{"compound": "UIrGa5", "space_group": "P4/mmm", "method": "LDA", "density of states within about 0.2 eV of the Fermi level [states/eV per atom]": 0.621}